DFT results

crystal & symmetry & case & theory & remark & result \\
\hline
Janus SnSSe & P3m1 & sheet, 2 layers & PBE+D3(BJ) & doubtful & electron affinity χ 5.05 eV \\
NbW2Si6 & Fmmm & (001) surface, 20.5 Å film & rev-vdW-DF2 & - & calculated energy band gap 0.00 eV \\
TaNbRu2 & P4/mmm & W substituting for Ta, under -0.8% of biaxial strain in the (001) plane, 25% W & PBEsol & - & lattice parameter a 3.007 Å; lattice constant c 6.867 Å; ⟨d⟩ from the doped site to its 8 NNs 2.642 Å; relative variation of the volume per atom 0.423 % \\
ordered Hg0.5Cd0.5Se & - & slab model of the (11-20) surface, around 9 Å in thickness & r²SCAN+D3(BJ) & - & calculated minimum vertical band gap 1.349 eV \\
ordered MgGe0.5Si0.5N2 & Pc & - & PBE+D3 & - & calculated maximum bandgap in the neighbourhood of the Fermi energy 3.714 eV; calculated E_gap (HOMO-LUMO) 3.714 eV \\
GaAlNAs & R3m & (11-20) surface, film 7.1 angstroms in thickness & PBEsol & - & electron affinity χ 4.57 eV \\
HfZrGe2O8 & I-4m2 & Al substituting for Ge (site 1 of 2), 1 in 6 & LDA & doubtful: the moment doesn't fit the electron count, so bands are partly filled on this k-mesh & cell spin magnetic moment 0.779 μB; max. atomic spin moment m_s 0.102 μB \\
Sn2GeCSi8 & Cm & - & PBE & - & calculated energy band gap 0.00 eV \\